DFT results

o-ZrO2 (Pca2₁, polar), coherent (nucleation-free) switching with polar-spacer role reversal, (101) film, -2% biaxial strain by r²SCAN+rVV10 => mean travel of the anions relative to the cations 0.610 Å, effective charge of an anion over its travel -1.99 e
boron- and lutetium-codoped wurtzite AlN, with 4.17% and 4.17% of cation sites occupied, respectively, 0 GPa, one Al44B2Lu2N48 quasirandom supercell, spatially uniform +P to −P switching through P6_3/mmc by r²SCAN+rVV10 => mean travel of the anions relative to the cations 1.174 Å, effective charge of an anion over its travel -2.97 e
polar orthorhombic (Pca21) HfO2 with Nd on 6.25% of the cation sites and compensating vacancies on 1.56% of the O sites, (111) film at -2% biaxial strain, one quasi-random Hf30Nd2O63 cell, uniform polarization reversal through the tetragonal structure by r²SCAN+rVV10 => mean travel of the anions relative to the cations 0.539 Å, effective charge of an anion over its travel -1.95 e
wurtzite AlN with Mg on 8.33% of the cation sites and Zr on 8.33% of the cation sites, (0001) film at +1% biaxial strain, one quasi-random Al40Mg4Zr4N48 cell, uniform polarization reversal through the layered hexagonal structure by r²SCAN+rVV10 => mean travel of the anions relative to the cations 1.085 Å, effective charge of an anion over its travel -3.01 e
wurtzite AlN with Zr on 6.25% of the cation sites and compensating vacancies on 2.08% of the cation sites, (0001) film at +2% biaxial strain, one quasi-random Al44Zr3N48 cell, uniform polarization reversal through the layered hexagonal structure by r²SCAN+rVV10 => mean travel of the anions relative to the cations 1.034 Å, effective charge of an anion over its travel -3.04 e
vacancy-compensated Y-doped Pca2₁ Hf0.5Zr0.5O2, Y on 12.5% of cation sites and vacancies on 3.12% of O sites, 0% biaxially strained (111) film, disorder represented by a single Hf14Zr14Y4O62 SQS, concerted polarization flip via Pbcm as the oxygens pass between cations from one side of their plane to the other by r²SCAN+rVV10 => mean travel of the anions relative to the cations 0.779 Å, effective charge of an anion over its travel -2.00 e
GaN:P (wurtzite, 4.17% of anion sites substituted), σ = 0, Ga48P2N46 cell, uniform +P → layered hexagonal → −P switching by r²SCAN+rVV10 => mean travel of the anions relative to the cations 1.287 Å, effective charge of an anion over its travel -2.96 e
substoichiometric polar Pca2_1 HfO2 with uncompensated oxygen vacancies occupying 3.12% of the O sublattice, (111) film at +2% biaxial strain (Hf32O62 cell), uniform switching through the Pbcm phase, oxygen moving across the cation layers by r²SCAN+rVV10 => mean travel of the anions relative to the cations 0.744 Å, effective charge of an anion over its travel -2.05 e
polar orthorhombic ZrO2 (space group Pca2_1) with 3.12% of the cations replaced by La and 1.56% of the anions replaced by Cl, at zero stress, one Zr31LaO63Cl SQS realization, spatially uniform switching, roles of polar and spacer layers exchanged by r²SCAN+rVV10 => mean travel of the anions relative to the cations 0.542 Å, effective charge of an anion over its travel -1.93 e
Pca2₁ Hf0.75Zr0.25O2 with 6.25% Ge on the cation sites, cell relaxed to zero stress, single Hf23Zr7Ge2O64 SQS, all units switched together through Pbcm, oxygen penetrating the cation planes by r²SCAN+rVV10 => mean travel of the anions relative to the cations 0.783 Å, effective charge of an anion over its travel -2.05 e
Y/V co-substituted Pca2₁ Hf0.5Zr0.5O2 (Y on 9.38% of cation sites, V on 9.38% of cation sites), at zero stress, one Hf13Zr13Y3V3O64 SQS realization, spatially uniform switching, roles of polar and spacer layers exchanged by r²SCAN+rVV10 (remark: the polar phase is strongly distorted) => mean travel of the anions relative to the cations 0.416 Å, effective charge of an anion over its travel -1.97 e
polar orthorhombic (Pca21) Hf0.5Zr0.5O2 with Si on 3.12% of the cation sites and Ce on 3.12% of the cation sites, stress-free, one quasi-random Hf15Zr15SiCeO64 cell, uniform polarization reversal with the polar and spacer layers swapping roles by r²SCAN+rVV10 => mean travel of the anions relative to the cations 0.527 Å, effective charge of an anion over its travel -1.95 e